Relaxed structures from a DFT study of these cases:
- a regular Si-Si bond with added 2 Cl near the interface of nitrided SiO2 on Si(001)
- a regular Si-Si bond near the interface of nitrided SiO2 on Si(001)

They can include metastable forms and reference structures, such as a clean host or a free molecule. Learned potentials proposed many of the starting structures, and made any amorphous part.

A periodic cell (Cl2H5N9O79Si169, charge -1, net moment 1 μB), relaxed in r2SCAN:
264
Lattice="12.1738 0 0 0 12.1738 0 0.1774 0.0424 29.7856" pbc="T T T"
O 0.744 5.771 0.125
O 4.858 9.848 0.155
O 7.209 2.595 0.292
Si 10.69 11.726 0.342
Si 1.61 0.289 0.374
Si 4.034 5.384 0.545
Si 8.756 3.054 0.562
O 1.292 3.404 0.621
Si 10.768 7.877 0.591
Si 6.354 10.364 0.611
Si 5.779 1.913 0.663
Si 8.486 7.002 0.728
Si 3.416 9.278 0.724
Si 0.069 6.335 1.558
Si 9.784 1.262 1.733
Si 1.411 2.212 1.741
Si 10.939 9.872 1.8
Si 4.852 3.664 1.894
Si 8.607 4.969 1.881
Si 3.758 7.288 1.869
Si 7.344 8.644 1.904
Si 6.1 0.036 1.996
Si 2.416 10.933 1.965
Si 11.643 1.841 3.088
Si 10.559 5.438 3.083
Si 1.838 6.748 3.112
Si 8.023 0.611 3.21
Si 3.077 2.97 3.239
Si 6.737 4.319 3.189
Si 5.555 7.912 3.238
Si 9.167 9.276 3.239
Si 0.59 10.295 3.236
Si 4.238 11.635 3.293
Si 9.857 7.318 4.437
Si 0.031 0.023 4.513
Si 7.377 2.468 4.522
Si 11.053 3.644 4.512
Si 2.432 4.879 4.474
Si 6.145 6.097 4.594
Si 1.25 8.498 4.573
Si 4.895 9.752 4.562
Si 3.697 1.244 4.673
Si 8.575 11.02 4.65
Si 1.833 0.619 5.934
Si 5.571 1.851 5.933
Si 9.206 3.07 5.877
Si 0.665 4.268 5.898
Si 4.27 5.476 5.873
Si 8.026 6.71 5.857
Si 11.604 7.904 5.907
Si 3.083 9.124 5.918
Si 6.721 10.369 5.929
Si 10.427 11.605 5.947
Si 8.598 4.893 7.244
Si 7.371 8.517 7.235
Si 6.138 0.015 7.289
Si 9.803 1.259 7.272
Si 1.267 2.463 7.28
Si 4.914 3.674 7.26
Si 0.049 6.086 7.263
Si 3.69 7.289 7.261
Si 11.022 9.742 7.264
Si 2.471 10.958 7.26
Si 7.982 0.615 8.619
Si 11.62 1.862 8.638
Si 3.101 3.054 8.639
Si 6.75 4.289 8.598
Si 10.408 5.493 8.625
Si 1.875 6.68 8.635
Si 5.538 7.9 8.595
Si 9.185 9.127 8.606
Si 0.674 10.334 8.629
Si 4.293 11.577 8.618
Si 7.372 2.453 9.949
Si 4.899 9.729 9.948
Si 3.694 1.22 9.993
Si 11.03 3.69 9.993
Si 2.512 4.876 10.025
Si 6.136 6.094 9.989
Si 9.783 7.309 9.989
Si 1.273 8.508 9.99
Si 8.582 10.946 9.963
Si 0.071 12.182 9.953
Si 5.55 1.834 11.301
Si 9.191 3.081 11.309
Si 11.611 7.925 11.338
Si 6.728 10.334 11.285
Si 10.428 11.557 11.289
Si 1.87 0.593 11.356
Si 0.682 4.256 11.373
Si 4.338 5.512 11.404
Si 7.954 6.678 11.351
Si 3.103 9.094 11.35
Si 9.857 1.241 12.586
Si 6.138 12.164 12.63
Si 1.291 2.414 12.736
Si 5.017 3.654 12.69
Si 8.588 4.863 12.729
Si 12.24 6.109 12.689
Si 7.267 8.502 12.656
Si 10.998 9.758 12.694
Si 2.448 10.9 12.692
Si 3.714 7.336 12.814
Si 8.022 0.667 13.876
Si 9.076 9.19 13.933
Si 3.202 3.027 14.002
Si 10.438 5.49 14.039
Si 4.307 11.504 13.978
Si 11.602 1.78 14.064
Si 1.833 6.7 14.128
Si 0.64 10.289 14.116
Si 6.806 4.231 14.153
Si 5.561 7.933 14.203
Si 8.441 11.038 15.245
Si 3.801 1.165 15.302
Si 9.693 7.39 15.256
Si 7.489 2.333 15.422
Si 11.151 3.679 15.41
Si 2.583 4.832 15.354
Si 4.926 9.849 15.54
Si 12.199 12.122 15.453
Si 6.175 6.023 15.553
Si 1.151 8.471 15.586
H 10.907 9.666 16.458
Si 1.913 0.781 16.625
Si 5.761 1.27 16.602
Si 10.35 11.109 16.563
Si 9.389 2.922 16.748
Si 1.021 3.786 16.707
Si 7.939 7.013 16.733
Si 6.565 11.212 16.675
Si 4.174 5.795 16.786
Si 11.307 7.914 16.848
Si 3.153 8.855 16.808
O 7.248 8.525 17.029
O 1.544 2.288 17.116
O 3.708 7.34 17.052
Cl 11.087 5.711 17.171
Cl 10.816 1.74 17.83
O 2.315 12.06 17.943
H 5.535 1.804 17.973
O 8.704 3.591 18.114
O 1.161 4.553 18.14
O 4.162 5.175 18.307
N 7.156 10.851 18.337
N 9.928 11.073 18.255
O 0.375 10.405 18.425
Si 7.028 9.146 18.524
N 2.975 9.45 18.456
Si 1.925 10.754 18.809
O 5.549 8.784 19.018
Si 8.478 11.701 19.029
O 8.242 1.169 19.136
Si 8.377 6.729 19.058
Si 11.14 7.504 19.28
Si 11.188 10.511 19.301
Si 8.312 2.779 19.485
O 7.117 5.839 19.549
O 8.085 8.322 19.455
Si 0.886 5.203 19.575
O 0.414 6.779 19.563
Si 4.066 8.768 19.622
Si 3.787 5.629 19.83
N 9.887 6.299 19.796
O 6.837 3.269 19.993
O 3.746 7.236 20.012
N 10.984 9.002 20.174
O 11.84 4.408 20.288
O 2.326 5.106 20.316
O 1.941 11.057 20.399
O 11.29 11.717 20.394
Si 6.527 4.755 20.586
O 8.7 11.263 20.586
Si 10.329 4.854 20.722
N 9.358 3.343 20.778
O 4.939 4.961 20.756
O 4.042 9.682 20.971
Si 10.031 11.712 21.422
Si 2.889 10.611 21.63
Si 10.691 9.025 21.881
O 7.351 5.051 21.958
O 9.813 0.943 22.088
Si 9.268 2.439 22.291
O 10.472 5.363 22.278
O 9.386 8.19 22.323
O 3.431 11.975 22.305
O 10.399 10.531 22.44
O 11.979 8.494 22.706
O 2.127 9.723 22.735
O 7.8 2.257 23.007
O 5.819 0.501 23.098
O 10.322 3.035 23.347
Si 7.032 5.663 23.416
O 5.44 5.495 23.493
Si 4.276 0.33 23.564
O 0.407 4.415 23.607
Si 10.972 4.494 23.551
O 7.364 7.24 23.599
Si 0.948 9.14 23.652
Si 8.683 8.175 23.789
Si 6.966 1.244 23.979
O 2.882 5.241 24.01
O 3.834 1.786 24.16
O 8.352 9.672 24.335
O 7.926 0.108 24.563
O 7.798 4.797 24.551
O 1.466 7.954 24.62
O 0.395 10.326 24.587
Si 1.554 4.638 24.712
Si 4.353 5.429 24.652
H 9.579 7.526 24.738
O 4.109 11.4 24.738
O 10.383 5.041 24.949
O 10.285 11.457 25.093
O 6.168 1.973 25.231
Si 8.724 11.024 25.164
Si 4.61 2.465 25.445
O 4.633 4.087 25.517
O 4.506 6.795 25.503
O 1.86 3.298 25.554
Si 8.975 4.651 25.661
O 1.067 5.665 25.837
Si 11.662 10.945 25.757
O 5.339 9.397 25.875
Si 0.897 7.24 25.959
Si 4.331 10.654 26.14
O 11.5 7.48 26.204
O 9.037 3.149 26.261
Si 5.256 7.873 26.457
O 0.35 12.086 26.5
O 2.957 9.995 26.715
O 8.351 10.788 26.714
O 6.74 7.378 26.782
N 3.755 2.043 26.901
O 8.711 5.665 26.869
O 11.263 9.903 26.919
Si 2.278 2.943 27.082
O 1.698 7.755 27.249
O 4.836 11.747 27.239
O 9.213 8.215 27.254
Si 10.812 8.421 27.321
O 10.786 1.503 27.482
Si 8.141 7.03 27.49
Si 9.382 2.277 27.594
Si 2.859 8.732 27.741
Si 12.232 0.865 27.78
H 7.254 1.361 27.815
O 1.14 2.045 27.754
O 4.297 7.965 27.763
N 8.22 1.061 27.861
Si 4.196 0.843 28.048
O 2.337 4.266 28.039
Si 8.432 11.563 28.134
O 9.529 3.327 28.836
O 11.349 8.083 28.79
O 9.856 11.338 28.896
O 2.934 0.405 28.963
O 5.34 1.475 29.002
O 7.286 10.856 29.026
O 7.914 6.819 29.059
H 5.113 5.619 29.163
O 2.552 9.186 29.243
N 0.203 0.115 29.35
Si 2.091 4.707 29.603

A periodic cell (Cl2H5N9O79Si169, charge -1, net moment 1 μB), relaxed in r2SCAN:
264
Lattice="12.1738 0 0 0 12.1738 0 0.1774 0.0424 29.7856" pbc="T T T"
O 0.748 5.767 0.13
O 4.862 9.843 0.169
O 7.215 2.593 0.307
Si 10.697 11.72 0.34
Si 1.613 0.286 0.371
Si 4.036 5.378 0.549
Si 8.765 3.046 0.56
O 1.292 3.408 0.64
Si 10.772 7.875 0.592
Si 6.36 10.358 0.614
Si 5.783 1.91 0.666
Si 8.491 6.994 0.727
Si 3.415 9.274 0.722
Si 0.076 6.335 1.559
Si 9.793 1.257 1.736
Si 1.415 2.207 1.748
Si 10.948 9.87 1.806
Si 4.856 3.66 1.901
Si 8.614 4.962 1.885
Si 3.76 7.286 1.871
Si 7.352 8.639 1.905
Si 6.107 0.033 2.001
Si 2.421 10.932 1.966
Si 11.647 1.838 3.1
Si 10.563 5.435 3.09
Si 1.843 6.749 3.12
Si 8.031 0.611 3.217
Si 3.082 2.965 3.25
Si 6.741 4.318 3.195
Si 5.561 7.911 3.24
Si 9.172 9.278 3.244
Si 0.599 10.297 3.245
Si 4.244 11.636 3.297
Si 9.863 7.322 4.444
Si 0.041 0.022 4.527
Si 7.384 2.47 4.53
Si 11.06 3.644 4.522
Si 2.434 4.878 4.484
Si 6.152 6.098 4.598
Si 1.258 8.5 4.583
Si 4.903 9.754 4.565
Si 3.705 1.241 4.685
Si 8.586 11.021 4.657
Si 5.58 1.854 5.943
Si 9.213 3.073 5.888
Si 0.668 4.273 5.912
Si 4.275 5.481 5.878
Si 8.032 6.713 5.864
Si 11.61 7.91 5.916
Si 3.093 9.129 5.924
Si 6.73 10.372 5.934
Si 1.841 0.617 5.95
Si 10.437 11.607 5.957
Si 7.381 8.525 7.247
Si 6.15 0.016 7.298
Si 9.813 1.261 7.283
Si 1.269 2.465 7.292
Si 4.923 3.682 7.271
Si 8.608 4.902 7.259
Si 0.051 6.093 7.278
Si 3.696 7.295 7.272
Si 11.032 9.746 7.28
Si 2.48 10.954 7.28
Si 7.992 0.617 8.63
Si 3.105 3.063 8.644
Si 6.758 4.304 8.614
Si 10.414 5.505 8.649
Si 1.877 6.698 8.647
Si 5.543 7.907 8.609
Si 9.194 9.137 8.622
Si 4.31 11.578 8.63
Si 11.626 1.865 8.653
Si 0.682 10.332 8.653
Si 3.7 1.225 9.986
Si 7.382 2.46 9.952
Si 11.036 3.695 10.008
Si 2.514 4.891 10.024
Si 6.154 6.114 10.008
Si 9.794 7.329 10.014
Si 1.271 8.508 10.03
Si 4.907 9.733 9.971
Si 8.594 10.953 9.98
Si 0.077 12.184 9.971
Si 5.551 1.85 11.292
Si 9.197 3.079 11.324
Si 6.747 10.327 11.305
Si 10.437 11.561 11.315
Si 1.886 0.603 11.358
Si 0.693 4.27 11.38
Si 4.336 5.539 11.401
Si 7.972 6.71 11.382
Si 11.609 7.926 11.397
Si 3.1 9.121 11.383
Si 9.875 1.246 12.611
Si 6.122 12.17 12.607
Si 1.313 2.426 12.721
Si 5.005 3.673 12.675
Si 8.603 4.874 12.732
Si 12.223 6.083 12.738
Si 7.329 8.536 12.727
Si 11.004 9.777 12.746
Si 2.43 10.932 12.736
Si 3.726 7.358 12.828
Si 8.004 0.643 13.847
Si 3.207 3.047 14.003
Si 4.313 11.527 13.988
Si 11.644 1.831 14.057
Si 6.791 4.274 14.122
Si 10.43 5.41 14.113
Si 1.836 6.732 14.127
Si 9.148 9.17 14.054
Si 5.579 7.96 14.222
Si 0.617 10.346 14.191
Si 3.805 1.186 15.312
Si 7.423 2.353 15.3
Si 2.571 4.86 15.338
Si 8.484 11.076 15.287
Si 9.78 7.312 15.35
Si 12.165 0.035 15.521
Si 11.064 3.602 15.567
Si 6.199 6.048 15.562
Si 1.162 8.502 15.592
Si 4.946 9.88 15.555
Si 5.788 1.297 16.596
Si 1.918 0.869 16.67
Si 0.985 3.843 16.697
Si 6.594 11.229 16.703
Si 10.064 12.038 16.694
Si 4.173 5.824 16.761
Si 7.974 7.026 16.774
Si 3.158 8.889 16.802
H 10.873 9.553 16.822
Si 11.326 8.135 16.868
Si 9.747 2.253 17.021
O 3.706 7.367 17.034
O 7.237 8.53 17.03
O 1.665 2.412 17.139
Cl 10.351 5.164 17.274
H 5.572 1.885 17.944
O 8.636 3.02 18.014
O 0.987 4.772 18.031
O 2.345 12.13 17.968
O 4.166 5.188 18.273
N 9.891 11.257 18.273
N 2.956 9.486 18.445
O 0.378 10.509 18.401
N 7.119 10.825 18.382
Cl 11.283 1.994 18.542
Si 6.983 9.122 18.533
Si 1.924 10.811 18.808
O 5.501 8.731 18.995
Si 8.379 6.751 19.082
Si 11.151 7.5 19.244
Si 11.166 10.583 19.241
Si 8.427 11.629 19.156
O 8.132 1.032 19.481
Si 8.262 2.654 19.546
O 7.145 5.801 19.523
O 8.029 8.325 19.495
Si 0.848 5.234 19.559
O 0.413 6.808 19.618
Si 4.022 8.758 19.609
Si 3.766 5.623 19.794
N 9.886 6.336 19.837
O 6.808 3.26 19.987
O 3.665 7.229 19.988
N 10.967 9.034 20.091
O 2.313 5.041 20.23
O 11.84 4.438 20.329
O 1.951 11.079 20.405
O 11.299 11.697 20.428
Si 6.519 4.749 20.569
Si 10.31 4.857 20.726
O 4.931 4.987 20.728
O 8.737 11.066 20.657
N 9.328 3.338 20.783
O 4.027 9.662 20.965
Si 10.045 11.658 21.452
Si 2.895 10.613 21.628
Si 10.721 9.02 21.815
O 7.332 5.049 21.948
O 9.75 0.892 22.089
Si 9.277 2.415 22.285
O 10.432 5.339 22.298
O 9.413 8.196 22.285
O 3.459 11.97 22.303
O 10.476 10.5 22.475
O 12.023 8.464 22.618
O 2.139 9.743 22.752
O 7.821 2.272 23.044
O 5.838 0.514 23.098
O 10.369 2.985 23.325
Si 7.041 5.667 23.405
Si 10.973 4.462 23.543
O 5.446 5.522 23.5
Si 4.296 0.331 23.56
O 0.411 4.421 23.606
O 7.402 7.237 23.586
Si 0.941 9.118 23.616
Si 8.722 8.176 23.752
Si 6.98 1.248 23.991
O 2.889 5.235 24.008
O 3.844 1.784 24.161
O 8.374 9.664 24.325
O 7.796 4.794 24.546
O 7.919 0.098 24.584
O 1.45 7.929 24.591
O 0.366 10.275 24.58
Si 1.558 4.637 24.709
Si 4.357 5.432 24.652
H 9.628 7.532 24.699
O 4.14 11.405 24.743
O 10.387 4.991 24.954
O 10.285 11.462 25.106
O 6.175 1.968 25.246
Si 8.728 11.012 25.162
Si 4.618 2.465 25.444
O 4.641 4.087 25.515
O 4.496 6.793 25.517
O 1.863 3.294 25.552
Si 8.969 4.63 25.654
Si 11.659 10.923 25.75
O 1.087 5.659 25.847
Si 0.9 7.234 25.945
O 5.351 9.393 25.888
Si 4.348 10.656 26.141
O 11.502 7.46 26.208
O 9.017 3.129 26.265
Si 5.257 7.867 26.464
O 0.356 12.059 26.496
O 2.97 10.005 26.717
O 8.356 10.768 26.716
O 6.736 7.36 26.796
N 3.76 2.042 26.902
O 8.712 5.645 26.866
O 11.255 9.89 26.921
Si 2.279 2.935 27.077
O 1.697 7.773 27.231
O 9.214 8.195 27.258
Si 10.812 8.405 27.317
O 4.848 11.746 27.25
O 10.788 1.486 27.479
Si 8.143 7.009 27.487
Si 9.383 2.261 27.59
O 1.143 2.029 27.747
Si 2.861 8.739 27.734
Si 12.237 0.848 27.768
H 7.258 1.338 27.781
O 4.296 7.967 27.771
N 8.223 1.044 27.868
Si 4.202 0.844 28.047
O 2.334 4.25 28.047
Si 8.437 11.546 28.131
O 9.537 3.31 28.836
O 11.349 8.075 28.793
O 9.857 11.327 28.905
O 2.942 0.407 28.97
O 5.341 1.478 29.009
O 7.291 10.842 29.03
O 7.924 6.798 29.061
H 5.117 5.618 29.17
O 2.552 9.186 29.242
N 0.208 0.107 29.348
Si 2.093 4.699 29.605

A periodic cell (Cl2H5N9O79Si169, charge +1, net moment 1 μB), relaxed in r2SCAN:
264
Lattice="12.1738 0 0 0 12.1738 0 0.1774 0.0424 29.7856" pbc="T T T"
O 0.748 5.78 0.111
O 4.849 9.858 0.189
O 7.214 2.607 0.29
Si 10.697 11.705 0.348
Si 1.611 0.281 0.376
Si 4.037 5.394 0.534
Si 8.765 3.044 0.566
O 1.279 3.428 0.644
Si 10.761 7.881 0.597
Si 6.353 10.355 0.624
Si 5.786 1.917 0.652
Si 8.477 7.023 0.748
Si 3.409 9.287 0.75
Si 0.078 6.345 1.54
Si 9.79 1.255 1.731
Si 1.41 2.215 1.734
Si 10.948 9.872 1.814
Si 4.855 3.672 1.876
Si 8.612 4.973 1.867
Si 3.764 7.292 1.869
Si 7.348 8.659 1.933
Si 6.11 0.046 1.988
Si 2.417 10.949 1.982
Si 11.643 1.851 3.081
Si 10.565 5.448 3.065
Si 1.84 6.764 3.102
Si 8.027 0.625 3.204
Si 3.082 2.983 3.224
Si 6.737 4.334 3.169
Si 5.553 7.924 3.243
Si 0.592 10.312 3.246
Si 9.172 9.299 3.25
Si 4.247 11.659 3.284
Si 9.867 7.333 4.422
Si 0.034 0.045 4.509
Si 7.383 2.491 4.502
Si 11.062 3.661 4.496
Si 2.435 4.897 4.456
Si 4.9 9.778 4.547
Si 6.154 6.11 4.58
Si 1.256 8.513 4.566
Si 8.579 11.048 4.646
Si 3.706 1.266 4.659
Si 4.272 5.504 5.849
Si 8.037 6.731 5.834
Si 1.839 0.649 5.915
Si 5.579 1.88 5.907
Si 9.21 3.101 5.853
Si 0.671 4.294 5.88
Si 11.605 7.931 5.893
Si 3.088 9.159 5.893
Si 6.723 10.398 5.912
Si 10.427 11.643 5.932
Si 4.919 3.702 7.231
Si 8.604 4.921 7.228
Si 0.052 6.113 7.242
Si 3.701 7.33 7.229
Si 7.388 8.548 7.204
Si 11.017 9.78 7.237
Si 2.474 10.99 7.234
Si 6.143 0.051 7.264
Si 9.81 1.301 7.25
Si 1.279 2.494 7.26
Si 7.986 0.661 8.586
Si 11.627 1.912 8.607
Si 3.115 3.086 8.615
Si 6.747 4.319 8.571
Si 10.411 5.529 8.605
Si 1.881 6.734 8.591
Si 5.555 7.938 8.555
Si 9.186 9.177 8.585
Si 0.662 10.389 8.586
Si 4.297 11.615 8.584
Si 0.082 0.066 9.916
Si 7.37 2.488 9.923
Si 6.126 6.129 9.943
Si 1.253 8.565 9.93
Si 4.931 9.775 9.897
Si 8.592 11.009 9.933
Si 3.71 1.25 9.966
Si 11.038 3.731 9.97
Si 2.519 4.931 9.964
Si 9.785 7.356 9.954
Si 3.094 9.168 11.241
Si 1.877 0.656 11.319
Si 5.565 1.849 11.287
Si 9.194 3.112 11.275
Si 0.702 4.333 11.316
Si 7.945 6.717 11.288
Si 11.608 7.983 11.306
Si 6.742 10.415 11.259
Si 10.439 11.633 11.25
Si 4.323 5.562 11.359
Si 9.865 1.294 12.582
Si 4.988 3.681 12.627
Si 7.275 8.555 12.573
Si 11.018 9.841 12.636
Si 2.502 10.962 12.614
Si 6.183 0.039 12.679
Si 1.321 2.505 12.673
Si 8.58 4.905 12.663
Si 12.239 6.164 12.653
Si 3.611 7.416 12.702
Si 9.103 9.216 13.844
Si 8.096 0.682 13.952
Si 11.647 1.901 13.984
Si 3.2 3.091 13.99
Si 6.789 4.247 14.04
Si 10.422 5.523 13.979
Si 5.439 8.1 14
Si 0.712 10.342 14
Si 4.293 11.608 13.985
Si 1.788 6.787 14.122
Si 0.34 0.108 15.196
Si 5.952 6.125 15.18
Si 9.789 7.422 15.188
Si 3.828 1.273 15.347
Si 2.527 4.886 15.332
Si 8.425 10.954 15.277
Si 7.484 2.415 15.424
Si 11.087 3.755 15.374
Si 4.867 9.917 15.512
Si 1.078 8.581 15.574
Si 7.7 7.218 16.107
H 11.349 11.293 16.125
Si 5.805 1.311 16.619
Si 0.898 3.872 16.64
Si 1.948 0.924 16.661
Si 9.42 2.86 16.72
Si 4.155 5.874 16.684
Si 10.161 10.446 16.748
Si 6.542 11.22 16.684
Si 3.107 8.913 16.782
Si 11.179 8.271 16.858
O 3.66 7.39 17.011
O 7.212 8.492 16.992
O 1.43 2.406 17.17
Cl 10.626 1.289 17.327
Cl 8.127 5.744 17.632
H 5.59 1.827 17.997
O 0.624 4.792 17.95
O 2.279 12.129 17.95
O 9.048 3.382 18.239
O 4.362 5.231 18.181
N 3 9.493 18.438
N 7.131 10.806 18.355
N 9.859 10.888 18.392
Si 7.008 9.104 18.492
O 0.383 10.432 18.47
Si 1.94 10.8 18.817
O 5.575 8.669 19.038
Si 8.455 11.614 19.136
O 8.27 1.092 19.256
Si 11.203 7.472 19.282
O 8.186 8.314 19.336
Si 11.21 10.472 19.374
Si 0.844 5.189 19.491
Si 8.432 2.696 19.573
Si 8.418 6.744 19.565
O 0.466 6.774 19.598
Si 4.055 8.721 19.599
Si 3.839 5.575 19.694
O 6.97 3.381 19.881
N 9.989 6.242 19.901
O 3.708 7.171 19.94
O 2.366 4.941 19.955
O 7.124 6.085 20.18
N 11.048 8.94 20.204
O 11.92 4.371 20.364
O 1.971 11.06 20.409
O 11.253 11.695 20.438
Si 6.509 4.678 20.748
O 4.908 4.856 20.685
O 8.659 11.2 20.704
Si 10.411 4.751 20.837
N 9.425 3.257 20.896
O 4.03 9.607 20.959
Si 10.022 11.641 21.504
Si 2.898 10.558 21.64
Si 10.745 8.943 21.912
O 9.854 0.861 22.204
O 7.221 4.674 22.193
O 9.402 8.124 22.28
O 3.451 11.909 22.318
Si 9.298 2.349 22.417
O 10.465 5.292 22.371
O 10.453 10.443 22.475
O 2.119 9.661 22.722
O 12.003 8.391 22.757
O 5.818 0.442 23.116
O 7.822 2.155 23.081
O 10.325 2.972 23.477
O 5.377 5.6 23.545
Si 6.979 5.56 23.53
O 7.442 7.111 23.532
Si 4.275 0.275 23.586
O 0.37 4.392 23.697
Si 10.941 4.444 23.675
Si 0.974 9.076 23.686
Si 8.726 8.078 23.773
Si 6.958 1.15 24.031
O 2.847 5.215 24.046
O 3.831 1.735 24.166
O 8.388 9.565 24.346
O 0.407 10.269 24.598
O 7.894 12.161 24.596
O 7.686 4.757 24.734
Si 4.307 5.414 24.708
H 9.648 7.434 24.695
O 1.515 7.911 24.664
Si 1.539 4.607 24.777
O 4.1 11.349 24.759
O 10.304 5.019 25.033
O 10.286 11.395 25.085
Si 8.734 10.926 25.182
O 6.157 1.892 25.269
Si 4.604 2.415 25.453
O 4.642 4.037 25.493
O 1.858 3.254 25.583
O 4.427 6.737 25.627
Si 8.918 4.601 25.778
Si 11.669 10.903 25.76
O 1.076 5.631 25.913
O 5.321 9.344 25.899
Si 0.924 7.211 26.006
O 11.523 7.462 26.207
Si 4.326 10.612 26.164
O 9.009 3.082 26.307
Si 5.232 7.833 26.517
O 0.36 12.047 26.496
O 2.948 9.971 26.747
O 8.377 10.71 26.737
O 6.726 7.32 26.777
N 3.754 2.005 26.911
O 11.256 9.876 26.93
O 8.687 5.594 27.01
Si 2.281 2.9 27.108
O 9.212 8.156 27.215
O 1.707 7.729 27.304
Si 10.805 8.389 27.315
O 4.844 11.709 27.256
O 10.784 1.435 27.484
Si 8.12 7.007 27.52
Si 9.384 2.209 27.626
Si 12.239 0.819 27.781
H 7.256 1.294 27.831
O 1.137 2.009 27.78
O 4.305 7.975 27.842
Si 2.856 8.724 27.789
N 8.222 0.997 27.896
Si 4.207 0.81 28.056
O 2.352 4.227 28.056
Si 8.441 11.499 28.149
O 11.323 8.064 28.794
O 9.564 3.273 28.851
O 9.859 11.284 28.925
O 2.947 0.383 28.98
O 5.353 1.456 29
O 7.287 10.795 29.031
O 7.868 6.902 29.095
H 5.116 5.632 29.154
O 2.531 9.198 29.282
N 0.21 0.08 29.357
Si 2.093 4.708 29.602
